Task: estimate the r²SCAN+rVV10//rev-vdW-DF2 result for N$_2$ on the methylcyclopentadienyl-modified Rh(111) slab (initial MeCp surface density 1.9 per nm²) (1.57 nm² cell) (remark: the same calculation in rev-vdW-DF2 missed its lab check on clean surfaces; the slab's lower magnetic state isn't used; the clean surface's cell may differ in width).
Answer: shift in adsorption energy vs. the clean surface (positive if weaker) 0.01 eV

Task: estimate the rev-vdW-DF2 result for CH$_2$OH adsorbed on a (110) molybdenum surface already carrying 2.3 acetylacetonate groups per square nanometer (1.75 nm² cell, acac: acetylacetonate) (remark: this method missed its lab check on clean surfaces; the layer has a lower arrangement that the search missed; the clean surface's cell may differ in width).
Answer: shift in adsorption energy vs. the clean surface (positive if weaker) 0.38 eV